First-principles data

| crystal | symmetry | case | method | calculated minimum vertical band gap [eV] |
|---|---|---|---|---|
| Zn3TeO6 (zinc orthotellurate) | R3 | (0001) in-plane biaxial strain of -3.6%, no out-of-plane cell relaxation | HSE06@PBE | 3.540 |